Calculated properties

- TaWO<sub>5</sub>(ClO<sub>2</sub>) (P-1): r2SCAN+rVV10 enthalpy of formation -1.95 eV atom⁻¹